Formula & Case & Functional & Remark & Result \\
\hline
polar orthorhombic (Pca21) HfO2 with Sc on 6.25% of the cation sites and compensating vacancies on 1.56% of the O sites & (001) film at -1% biaxial strain, one quasi-random Hf30Sc2O63 cell, single domain, axis 1 the long one and 3 along the polarization as counted from fluorite & PBEsol & not checked against measurements & piezoelectric tensor component e33 -0.91 C/m²; piezoelectric tensor component e31 -0.98 C/m²; piezoelectric tensor component e32 -1.29 C/m²; piezoelectric tensor component e15 -0.09 C/m²; piezoelectric tensor component e24 0.72 C/m² \\
polar orthorhombic ZrO₂ (space group Pca2_1) with 3.12% of the cations replaced by Zn and 3.12% by Mo & fully relaxed (zero stress), one Zr₃₀ZnMoO₆₄ SQS realization, single ferroelectric domain, Voigt axes 1 ∥ long lattice vector and 3 ∥ P counted from fluorite & HSE06 & not checked against measurements & piezoelectric tensor component e33 -1.75 C/m²; piezoelectric tensor component e31 -2.95 C/m²; piezoelectric tensor component e32 -2.14 C/m²; piezoelectric tensor component e15 -0.47 C/m²; piezoelectric tensor component e24 0.52 C/m² \\
wurtzite GaN co-doped with Zn (33.3% of cation sites) and Ta (16.7% of cation sites) & single-domain, fully relaxed Ga₂₄Zn₁₆Ta₈N₄₈ supercell, one special quasi-random structure & HSE06 & not checked against measurements & piezoelectric tensor component e33 1.21 C/m²; piezoelectric tensor component e31 -0.36 C/m²; piezoelectric tensor component e15 -0.15 C/m²; substrate-clamped piezoelectric coefficient (e31,f) -0.85 C/m² \\
B-substituted wurtzite AlN (16.7% cation-site substitution) & single-domain (0001) epitaxial film, +3% biaxial strain, alloy modeled by one Al₄₀B₈N₄₈ SQS & r²SCAN & not checked against measurements & piezoelectric tensor component e33 2.15 C/m²; piezoelectric tensor component e31 -0.18 C/m²; piezoelectric tensor component e15 0.06 C/m²; substrate-clamped piezoelectric coefficient (e31,f) -0.90 C/m² \\
ZrO₂:Ce (Pca2₁, Ce on 6.25% of cation sites) & film orientation (001), biaxial strain +1%, alloy model: one Zr₃₀Ce₂O₆₄ SQS, domain state: single, tensor axes: 1 = long axis, 3 = P direction from the fluorite reference & PBEsol & not checked against measurements & piezoelectric tensor component e33 -1.96 C/m²; piezoelectric tensor component e31 -2.07 C/m²; piezoelectric tensor component e32 -1.91 C/m²; piezoelectric tensor component e15 -0.35 C/m²; piezoelectric tensor component e24 0.70 C/m² \\
orthorhombic Pca2_1 HfO₂ with Gd and Ce on 6.25% and 3.12% of the cation sites and compensating V_O on 1.56% of the O sites & fully relaxed (zero stress), one Hf₂₉Gd₂CeO₆₃ SQS realization, single ferroelectric domain, Voigt axes 1 ∥ long lattice vector and 3 ∥ P counted from fluorite & r²SCAN & not checked against measurements & piezoelectric tensor component e33 -1.25 C/m²; piezoelectric tensor component e31 -1.59 C/m²; piezoelectric tensor component e32 -1.43 C/m²; piezoelectric tensor component e15 -0.22 C/m²; piezoelectric tensor component e24 0.60 C/m² \\
polar orthorhombic (Pca21) HfO2 with Si on 6.25% of the cation sites and Ce on 6.25% of the cation sites & stress-free, one quasi-random Hf28Si2Ce2O64 cell, single domain, axis 1 the long one and 3 along the polarization as counted from fluorite & r2SCAN+rVV10 & not checked against measurements & piezoelectric tensor component e33 -2.07 C/m²; piezoelectric tensor component e31 -1.98 C/m²; piezoelectric tensor component e32 -1.96 C/m²; piezoelectric tensor component e15 -0.27 C/m²; piezoelectric tensor component e24 0.72 C/m² \\
wurtzite AlN:Hf with 6.25% cation-site substitution and 2.08% of cation sites vacant for charge compensation & single-domain, fully relaxed Al₄₄Hf₃N₄₈ supercell, one special quasi-random structure & PBEsol & not checked against measurements & piezoelectric tensor component e33 1.80 C/m²; piezoelectric tensor component e31 -0.60 C/m²; piezoelectric tensor component e15 -0.35 C/m²; substrate-clamped piezoelectric coefficient (e31,f) -1.26 C/m² \\